HSE06+D3(BJ) predicts that interstitial H near the interface of amorphous SiO2 on monolayer MoS2 (7.7 Å into the amorphous SiO2 from interface 2, bonded to 1 O at charge +1, bonded to 1 Si at charge -1) (remark: one site in one model; one charge is only metastable; this method missed its lab check) has a Fermi level at the +1/0 charge-state crossover, relative to the monolayer MoS2 VBM of 2.70 eV, a (+1/0) thermodynamic charge transition level referenced to the conduction-band minimum of monolayer MoS2, positive downward of -0.58 eV, an E_t − E_v (+1/0), a-SiO2 of 5.44 eV and a depth of the (+1/0) defect level below the conduction band edge of amorphous SiO2 of 2.04 eV.

TASK gives Mo on Al's site near the interface of amorphous Al2O3 on monolayer MoS2 (5.0 Å into the amorphous Al2O3 from interface 1, at a site bonded to 4 O) (remark: one site in one model; includes a wider rearrangement of the stack; not converged with the cell's size; the same calculation in HSE06 missed its lab check) a Fermi level at the +2/+1 charge-state crossover, relative to the monolayer MoS2 VBM of 1.11 eV.